RbAuP (Cmce) was studied in r²SCAN, of the electrons alone, at long wavelengths, where its n equals 2.569 and its optical anisotropy Δn equals 0.735.
Within HSE06 hybrid DFT, Y3BiO4Cl4 (#25) is found to have a calculated bandgap of 5.25 eV.